Formula & Symmetry & Case & Functional & Remark & Net spin on the atom (in its Voronoi cell) [electrons] \\
\hline
diamond cubic Si & Fd-3m & Sb on Si's site next to Zn on Si's site, charge 0, spin 1/2, about Cs symmetry, nucleus: Si with 4 Si at 2.36 to 2.37 Å, 3.81 Å from the atom with the most spin, mean of 2 alike & DD-PBE0 on HSE06 geometries & probably depends on the cell's size & 0.027 \\